DFT results

Calculations on the (001) surface of MgIn4Ga4 (I4/mmm) (9.4 Å film) with HSE06 (remark: doubtful: it includes the strain energy of another functional's geometry) yield a surface energy per unit area of 0.37 J/m^2.

Calculations on a (001)-oriented surface of Pd$_2$B (Pnnm, #58) (6.2 Å film) with HSE06 (remark: doubtful: it includes the strain energy of another functional's geometry) yield a surface energy per unit area of 1.98 J/m^2.

Calculations on a (101)-oriented surface of ScCuOS (P4/nmm, #129) (6.6 Å film) with LDA yield a surface energy per unit area of 0.69 J/m^2.

Calculations on a (001)-oriented surface of Al$_2$MoO$_6$ (P4$_2$/mnm, #136) (17.1 Å film) with HSE06 yield a surface energy per unit area of 1.42 J/m^2.